Simulation summary

formula	space group	system	theory	remark	result
NaAlGeO4	I-4	(301) surface	r2SCAN	may be polar	E_surf 1.3 J m⁻²
monoclinic Ag4MgCd8In3Se15I	Pm, No. 6	-	r2SCAN	-	E_f -0.7 eV/atom
monoclinic Na2CeO3	C2/m, No. 12	-	r2SCAN	-	volumetric mass density 4.55 g/cm3; decomposition energy (negative if stable) -75 meV/atom; cohesive energy 5.11 eV/atom
hexagonal Sc6CoTe2	P-62m, No. 189	-	r²SCAN+rVV10	the magnetic order is undecided	net spin moment 0.2 μ_B/atom